Calculated properties

According to HSE06 hybrid DFT, N2WZn (space group R3m, #160) has a complexity factor of the electrons in HSE06 of 3.7, an electron mass in HSE06, in the lightest direction of 0.26 mₑ, an electron mass in HSE06, in the heaviest direction of 0.65 mₑ, a least vertical distance from the electrons' band to the next, near its edge, in HSE06 of 2.27 eV, an assured complexity factor of the electrons in HSE06 of 3.7 and an assured density-of-states mass of the electrons in HSE06 of 1.03 mₑ. According to r²SCAN+rVV10, Al3Ga7Li5Sb5Sn5 (space group Pmm2, #25) has a net magnetic moment of 0.00 μB/atom. According to HSE06 hybrid DFT, Cs2SnTe3 (space group P-1) has a formation energy of -0.84 eV/atom. According to r2SCAN meta-GGA, VMnCo2Sb2 (space group P-4m2) has a bulk modulus of 130 GPa. At the r²SCAN+U level, BO3W (space group R-3c, #167) (temperature: 300) (remark: without scattering by spins) shows a lattice thermal conductivity in its best direction at 300 K by the Boltzmann equation in r2SCAN+U of 36.07 W/(m K), a mean lattice thermal conductivity with one isotope of each element at 300 K by the Boltzmann equation in r2SCAN+U of 36.05 W/(m K), a lattice thermal conductivity along a at 300 K by the Boltzmann equation in r2SCAN+U of 36.07 W/(m K), a lattice thermal conductivity along b at 300 K by the Boltzmann equation in r2SCAN+U of 36.07 W/(m K) and a lattice thermal conductivity along c at 300 K by the Boltzmann equation in r2SCAN+U of 33.56 W/(m K). At the r2SCAN meta-GGA level, a (21-31)-oriented Gd3Ge4LuO14 surface (space group R-3m, #166) (remark: may be polar) shows a surface energy of 1.47 J/m2. At the DD-RSH-CAM with spin-orbit coupling level, AlGaIn2Se4 (space group P3m1, #156) shows a theoretical band gap of 2.06 eV. According to BSE on r²SCAN, Na2O2 (space group P63/mmc, #194) has a linear dichroism of the O K edge of 16.24 Mb and a depth of the O K edge's first peak under the conduction band by the Bethe-Salpeter equation of 4.7 eV. According to phonons alone in PBEsol, at 300 K, AlGe5Pa2 (space group P4/mmm, #123) has a mean free path of electrons at 300 K of 8.3 nm. At the r2SCAN meta-GGA level, H3SeZr2 (space group P63/mmc, #194) shows a formation energy of -0.68 eV/atom. At the r2SCAN meta-GGA level, a (112)-oriented As2BeSi surface (space group P-4m2, #115) shows an ionization energy of 5.39 eV. At the at 0 K, r²SCAN+rVV10 level, KAsTeS (space group Cc) shows a largest clamped Pockels coefficient r of 16.77 pm/V, a largest clamped n³r of 480.0 pm/V and a clamped n³r over the permittivity along the field in the best direction of 39.50 pm/V. According to r²SCAN with the gap of HSE06, with independent particles, Ca3F2MgN6Zn6 (space group R3m, #160) has a film's extinction coefficient k at 193 nm of 1.32 and a film's refractive index n at 193 nm of 2.29. At the r2SCAN meta-GGA level, BiCl6Sc (space group C2, #5) shows a net magnetic moment of 0.00 μB/atom. According to HSE06 hybrid DFT, Cl2Hg (space group P42/mnm, #136) has a theoretical least direct gap of 4.03 eV. Measurements on Cl2Hg (Pnma) find a band gap of 4.4 eV. At the HSE06 hybrid DFT level, EuMgO8Si2Sr2 (space group P2/c, #13) shows a theoretical least direct gap of 3.04 eV. According to r²SCAN+rVV10, the (11-2) surface of KBaCu2Sb2 (space group P21/c) has a work function of 3.68 eV. According to r²SCAN's bands fitted to HSE06's (with spin-orbit coupling), zinc-blende BeTe (temperature: 900, bands: hse06, carriers: electrons, doping: 19) has a band gap of the bands used, in HSE06 with spin-orbit coupling of 2.36 eV. At the HSE06+D3 level, NbTcS4 (space group Pm) shows a volume of 16.9 Å³/atom. According to r2SCAN meta-GGA, F6GePb (space group R-3, #148) has an electronic permittivity by r2SCAN of 2.74. According to optB86b-vdW, MoSeTe (space group P63mc, #186) has a density of 7.36 g/cm³ and an energy above competing phases of 21 meV/atom. According to r2SCAN meta-GGA, AlB6Cr6Si2 (space group Cmmm, #65) (remark: the magnetic order is undecided) has a largest atomic moment of 0.37 μB and a lead of parallel spins over the best other order of -2 meV per magnetic atom. At the r2SCAN meta-GGA level, MnNiAl2 (space group Pmma) shows a mean linear thermal expansion at 300 K in the full quasi-harmonic approximation by r2SCAN of 13.0 10⁻⁶/K and a share of the positive part of the expansion at 300 K that modes with a negative Grüneisen parameter cancel, by r2SCAN of 0.00 %. At the r²SCAN+U level, CrLi2O3 (space group C2/c, #15) shows a bulk modulus of 136 GPa. At the r2SCAN meta-GGA level, IrPt2Se5Te (space group Cm, #8) shows a formation energy of -0.42 eV/atom. At the HSE06, with r²SCAN's spin-orbit correction level, CdS2Se2Zn3 (space group P-4m2, #115) (wavelength: 405, thickness: 500, diameter: 20, bias: 1.2, gap: HSE06, bands: semilocal) shows a theoretical band gap in the photodiode of 2.20 eV. At the PBE0 level, BrF3Sr (space group P-6m2, #187) shows a volume of 20.1 Å³/atom. At the r²SCANh level, CdSb2 (space group P41212, #92) shows a formation energy of -0.10 eV/atom. According to r²SCAN+rVV10, Cl4HgNa2 (space group Cmmm, #65) has a highest vibration at Γ, without the longitudinal shift of 218 cm⁻¹, a strongest Raman line between 120 and 400 cm⁻¹ of 211 cm⁻¹, a scattering efficiency of the strongest Raman line between 120 and 400 cm⁻¹ of 315.6 10⁻⁹ per cm and steradian, a share of the strongest Raman line between 120 and 400 cm⁻¹ in the spectrum's area of 71 % and a scattering efficiency of all the Raman lines between 120 and 400 cm⁻¹, longitudinal ones aside of 400.7 10⁻⁹ per cm and steradian. According to r²SCANh, Li7Nb7WO24 (space group R3) has a volume of 11.5 Å³/atom. At the r2SCAN meta-GGA level, a (110)-oriented C3N2NbTi4 surface (space group I4/mmm, #139) shows a surface energy of 1.55 J/m2. According to r2SCAN meta-GGA, the (116) surface of Mg3Hf2TiPt6 (space group I4/mmm) has a surface energy of 1.41 J/m2.